{"formula": "triclinic C₁₆H₁₀HgN₄O₂", "sg": "P1̄, No. 2", "xc": "r2SCAN+rVV10", "electrons per atom (filled shells, Hg 5d)": 9.8, "band centre from the valence band top (filled shells, Hg 5d) [eV]": -6.50, "electrons per atom (filled shells, C 2p)": 2.6, "band centre from the valence band top (filled shells, C 2p) [eV]": -5.26, "electrons per atom (filled shells, O 2p)": 4.7, "band centre from the valence band top (filled shells, O 2p) [eV]": -3.36}
{"formula": "orthorhombic CdSiN₂", "sg": "Pna2₁, No. 33", "xc": "DFT (r2SCAN)", "electrons per atom (filled shells, Cd 4d)": 10, "band centre from the valence band top (filled shells, Cd 4d) [eV]": -7.55, "electrons per atom (filled shells, Si 3p)": 1.2, "band centre from the valence band top (filled shells, Si 3p) [eV]": -5.00, "electrons per atom (filled shells, N 2p)": 4.6, "band centre from the valence band top (filled shells, N 2p) [eV]": -3.15}
{"formula": "rhombohedral Sn₃GeBr₈", "sg": "R3̄m, No. 166", "xc": "r2SCAN+rVV10", "electrons per atom (filled shells, Sn 5s)": 2.0, "band centre from the valence band top (filled shells, Sn 5s) [eV]": -4.94, "electrons per atom (filled shells, Sn 5p)": 1.4, "electrons per atom (filled shells, Ge 4s)": 2.0, "band centre from the valence band top (filled shells, Ge 4s) [eV]": -6.36, "electrons per atom (filled shells, Ge 4p)": 1.6}
{"formula": "L21 UAu₂In", "xc": "DFT (r2SCAN)", "electrons per atom (filled shells, In 5s)": 1.2, "band centre from the Fermi level (filled shells, In 5s) [eV]": -5.67, "electrons per atom (filled shells, In 5p)": 2.2, "band centre from the Fermi level (filled shells, In 5p) [eV]": -2.84}
{"formula": "orthorhombic GeTeCl₂", "sg": "Pnna, No. 52", "xc": "r2SCAN+rVV10", "electrons per atom (filled shells, Ge 4s)": 1.3, "band centre from the valence band top (filled shells, Ge 4s) [eV]": -9.86, "electrons per atom (filled shells, Ge 4p)": 2.2, "electrons per atom (filled shells, Te 5s)": 1.8, "band centre from the valence band top (filled shells, Te 5s) [eV]": -10.46, "electrons per atom (filled shells, Te 5p)": 4.1}
{"formula": "triclinic C₁₉H₁₅ClN₂O", "sg": "P1̄, No. 2", "xc": "r2SCAN+rVV10", "electrons per atom (filled shells, C 2p)": 2.7, "band centre from the valence band top (filled shells, C 2p) [eV]": -5.46, "electrons per atom (filled shells, H 1s)": 0.6, "band centre from the valence band top (filled shells, H 1s) [eV]": -6.66, "electrons per atom (filled shells, O 2p)": 4.6, "band centre from the valence band top (filled shells, O 2p) [eV]": -5.51}
{"formula": "C11H11ClN5O7Re", "sg": "P-1", "xc": "r2SCAN+rVV10", "electrons per atom (filled shells, Re 5d)": 5.8, "band centre from the valence band top (filled shells, Re 5d) [eV]": -2.28, "electrons per atom (filled shells, C 2p)": 2.6, "band centre from the valence band top (filled shells, C 2p) [eV]": -5.09, "electrons per atom (filled shells, O 2p)": 4.6, "band centre from the valence band top (filled shells, O 2p) [eV]": -4.54}
{"formula": "tetragonal WNi₁₄Al", "sg": "P4/mmm, No. 123", "xc": "DFT (r2SCAN)", "electrons per atom (filled shells, W 5d)": 5.0, "band centre from the Fermi level (filled shells, W 5d) [eV]": -3.83, "electrons per atom (filled shells, Ni 3d)": 8.8, "band centre from the Fermi level (filled shells, Ni 3d) [eV]": -2.26, "electrons per atom (filled shells, Al 3p)": 2.6, "band centre from the Fermi level (filled shells, Al 3p) [eV]": -4.48}
{"formula": "Fe4Ni15Sb", "sg": "P4/mmm", "xc": "DFT (r2SCAN)", "electrons per atom (filled shells, Fe 3d)": 6.6, "band centre from the Fermi level (filled shells, Fe 3d) [eV]": -3.85, "electrons per atom (filled shells, Ni 3d)": 8.8, "band centre from the Fermi level (filled shells, Ni 3d) [eV]": -2.41, "electrons per atom (filled shells, Sb 5s)": 1.6, "band centre from the Fermi level (filled shells, Sb 5s) [eV]": -11.08}
{"formula": "triclinic C₈H₂₀Cl₅Hg₂N", "sg": "P1̄, No. 2", "xc": "r2SCAN+rVV10", "electrons per atom (filled shells, C 2p)": 3.1, "band centre from the valence band top (filled shells, C 2p) [eV]": -4.01, "electrons per atom (filled shells, Cl 3p)": 5.6, "band centre from the valence band top (filled shells, Cl 3p) [eV]": -1.24}
{"formula": "Ca4In2Ga", "sg": "R-3m", "xc": "DFT (r2SCAN)", "electrons per atom (filled shells, In 5s)": 1.6, "band centre from the Fermi level (filled shells, In 5s) [eV]": -5.19, "electrons per atom (filled shells, In 5p)": 3.3, "band centre from the Fermi level (filled shells, In 5p) [eV]": -1.01, "electrons per atom (filled shells, Ga 4s)": 1.7, "band centre from the Fermi level (filled shells, Ga 4s) [eV]": -5.65}
{"formula": "KAg3Mn(CN)6", "sg": "P312", "xc": "DFT (r2SCAN)", "electrons per atom (filled shells, C 2p)": 2.5, "band centre from the valence band top (filled shells, C 2p) [eV]": -4.19, "electrons per atom (filled shells, N 2p)": 3.7, "band centre from the valence band top (filled shells, N 2p) [eV]": -4.31}
{"formula": "La2Rh5Zn12", "sg": "R-3m", "xc": "DFT (r2SCAN)", "electrons per atom (filled shells, La 5d)": 2.8, "band centre from the Fermi level (filled shells, La 5d) [eV]": -2.31, "electrons per atom (filled shells, La 4f)": 0.2, "band centre from the Fermi level (filled shells, La 4f) [eV]": -1.75, "electrons per atom (filled shells, Rh 4d)": 8.6, "band centre from the Fermi level (filled shells, Rh 4d) [eV]": -2.46}
{"formula": "triclinic Cu₂FeSbO₆", "sg": "P1, No. 1", "xc": "r2SCAN+U", "electrons per atom (filled shells, Sb 5p)": 1.1, "band centre from the valence band top (filled shells, Sb 5p) [eV]": -5.36, "electrons per atom (filled shells, O 2p)": 5.1, "band centre from the valence band top (filled shells, O 2p) [eV]": -3.24}
{"formula": "orthorhombic La₂FePtSi₄", "sg": "Amm2, No. 38", "xc": "DFT (r2SCAN)", "electrons per atom (filled shells, Pt 5d)": 8.9, "band centre from the Fermi level (filled shells, Pt 5d) [eV]": -4.28, "electrons per atom (filled shells, Si 3p)": 2.9, "band centre from the Fermi level (filled shells, Si 3p) [eV]": -3.61}
{"formula": "rhombohedral SrRuF₆", "sg": "R3̄m, No. 166", "xc": "DFT (r2SCAN)", "electrons per atom (filled shells, Ru 4d)": 5.6, "band centre from the valence band top (filled shells, Ru 4d) [eV]": -4.11, "electrons per atom (filled shells, F 2p)": 5.6, "band centre from the valence band top (filled shells, F 2p) [eV]": -4.87}
{"formula": "orthorhombic Nb₄SiTe₄", "sg": "Pbam, No. 55", "xc": "r2SCAN+rVV10", "electrons per atom (filled shells, Nb 4d)": 4.3, "band centre from the Fermi level (filled shells, Nb 4d) [eV]": -2.31, "electrons per atom (filled shells, Si 3p)": 2.7, "electrons per atom (filled shells, Te 5s)": 1.8, "band centre from the Fermi level (filled shells, Te 5s) [eV]": -11.10, "electrons per atom (filled shells, Te 5p)": 4.2}
{"formula": "Ti2TeS2", "sg": "P21/m", "xc": "DFT (r2SCAN)", "electrons per atom (filled shells, Ti 3d)": 2.8, "band centre from the Fermi level (filled shells, Ti 3d) [eV]": -2.71, "electrons per atom (filled shells, Te 5s)": 1.8, "band centre from the Fermi level (filled shells, Te 5s) [eV]": -11.71, "electrons per atom (filled shells, Te 5p)": 4.5, "band centre from the Fermi level (filled shells, Te 5p) [eV]": -3.28}
{"formula": "tetragonal Y₈Ge₅As", "sg": "I4̄, No. 82", "xc": "DFT (r2SCAN)", "electrons per atom (filled shells, As 4s)": 1.5, "band centre from the Fermi level (filled shells, As 4s) [eV]": -11.42, "electrons per atom (filled shells, As 4p)": 3.9, "band centre from the Fermi level (filled shells, As 4p) [eV]": -3.43}
{"formula": "Ag3BiSe3", "sg": "R-3", "xc": "r2SCAN+rVV10", "electrons per atom (filled shells, Ag 4d)": 9.8, "band centre from the valence band top (filled shells, Ag 4d) [eV]": -3.77, "electrons per atom (filled shells, Bi 6s)": 2.0, "band centre from the valence band top (filled shells, Bi 6s) [eV]": -10.48, "electrons per atom (filled shells, Bi 6p)": 2.3, "electrons per atom (filled shells, Se 4p)": 4.7}
{"formula": "monoclinic AgGa₂Sn", "sg": "C2/c, No. 15", "xc": "DFT (r2SCAN)", "electrons per atom (filled shells, Ag 4d)": 9.7, "band centre from the Fermi level (filled shells, Ag 4d) [eV]": -5.41, "electrons per atom (filled shells, Ga 4s)": 1.3, "band centre from the Fermi level (filled shells, Ga 4s) [eV]": -5.84, "electrons per atom (filled shells, Ga 4p)": 2.0, "band centre from the Fermi level (filled shells, Ga 4p) [eV]": -3.84}
{"formula": "tetragonal Pr₅Sn₃", "sg": "I4/mcm, No. 140", "xc": "DFT (r2SCAN)", "electrons per atom (filled shells, Pr 5d)": 2.1, "band centre from the Fermi level (filled shells, Pr 5d) [eV]": -1.48, "electrons per atom (filled shells, Sn 5s)": 1.4, "band centre from the Fermi level (filled shells, Sn 5s) [eV]": -7.12, "electrons per atom (filled shells, Sn 5p)": 3.0, "band centre from the Fermi level (filled shells, Sn 5p) [eV]": -1.81}
{"formula": "monoclinic Ti₂Au₆In", "sg": "C2/m, No. 12", "xc": "DFT (r2SCAN)", "electrons per atom (filled shells, In 5p)": 2.6, "band centre from the Fermi level (filled shells, In 5p) [eV]": -4.35}
{"formula": "BaSn3S4", "sg": "Pm", "xc": "r2SCAN+rVV10", "electrons per atom (filled shells, Ba 5p)": 6.0, "band centre from the valence band top (filled shells, Ba 5p) [eV]": -12.92, "electrons per atom (filled shells, Sn 5s)": 1.7, "band centre from the valence band top (filled shells, Sn 5s) [eV]": -5.95, "electrons per atom (filled shells, Sn 5p)": 1.9, "electrons per atom (filled shells, S 3p)": 4.8}
{"formula": "triclinic C₁₀H₂₄CuN₄O₁₄", "sg": "P1̄, No. 2", "xc": "r2SCAN+rVV10", "electrons per atom (filled shells, N 2p)": 3.8, "band centre from the valence band top (filled shells, N 2p) [eV]": -7.13, "electrons per atom (filled shells, H 1s)": 0.5, "band centre from the valence band top (filled shells, H 1s) [eV]": -6.94, "electrons per atom (filled shells, Cu 3d)": 9.2, "band centre from the valence band top (filled shells, Cu 3d) [eV]": -1.97}
{"formula": "tetragonal ScAl₂Ge", "sg": "I4/mmm, No. 139", "xc": "DFT (r2SCAN)", "electrons per atom (filled shells, Sc 3d)": 2.2, "band centre from the Fermi level (filled shells, Sc 3d) [eV]": -1.99, "electrons per atom (filled shells, Al 3p)": 2.1, "band centre from the Fermi level (filled shells, Al 3p) [eV]": -3.58, "electrons per atom (filled shells, Ge 4s)": 1.4, "band centre from the Fermi level (filled shells, Ge 4s) [eV]": -8.25}
{"formula": "triclinic C₁₇H₁₁BrN₂", "sg": "P1̄, No. 2", "xc": "r2SCAN+rVV10", "electrons per atom (filled shells, Br 4p)": 5.0, "band centre from the valence band top (filled shells, Br 4p) [eV]": -2.97}
{"formula": "rhombohedral Na₃Sc₃ZrS₈", "sg": "R3̄m, No. 166", "xc": "DFT (r2SCAN)", "electrons per atom (filled shells, Sc 3d)": 1.6, "electrons per atom (filled shells, Zr 4d)": 2.5, "electrons per atom (filled shells, S 3p)": 4.9, "band centre from the valence band top (filled shells, S 3p) [eV]": -2.02}
{"formula": "monoclinic HgPuRuO₆", "sg": "C2/c, No. 15", "xc": "r2SCAN+U", "electrons per atom (filled shells, Ru 4d)": 5.6, "band centre from the valence band top (filled shells, Ru 4d) [eV]": -4.23, "electrons per atom (filled shells, O 2p)": 4.7, "band centre from the valence band top (filled shells, O 2p) [eV]": -3.23}
{"formula": "orthorhombic Ca₂NiIrSn₄", "sg": "Amm2, No. 38", "xc": "DFT (r2SCAN)", "electrons per atom (filled shells, Ni 3d)": 9.0, "band centre from the Fermi level (filled shells, Ni 3d) [eV]": -1.95, "electrons per atom (filled shells, Ir 5d)": 8.3, "band centre from the Fermi level (filled shells, Ir 5d) [eV]": -2.74, "electrons per atom (filled shells, Sn 5s)": 1.5, "band centre from the Fermi level (filled shells, Sn 5s) [eV]": -7.71}
{"formula": "Dy2Co(SO4)2(TeO3)2", "sg": "P-1", "xc": "r2SCAN+U", "electrons per atom (filled shells, Te 5p)": 1.9, "band centre from the valence band top (filled shells, Te 5p) [eV]": -4.42, "electrons per atom (filled shells, S 3p)": 1.2, "band centre from the valence band top (filled shells, S 3p) [eV]": -7.18, "electrons per atom (filled shells, O 2p)": 4.9, "band centre from the valence band top (filled shells, O 2p) [eV]": -3.42}
{"formula": "rhombohedral La₄CeTh₃N₈", "sg": "R3̄m, No. 166", "xc": "DFT (r2SCAN)", "electrons per atom (filled shells, La 5d)": 1.5, "band centre from the Fermi level (filled shells, La 5d) [eV]": -2.49, "electrons per atom (filled shells, La 4f)": 0.2, "band centre from the Fermi level (filled shells, La 4f) [eV]": -2.46, "electrons per atom (filled shells, Ce 5d)": 1.6, "band centre from the Fermi level (filled shells, Ce 5d) [eV]": -2.84}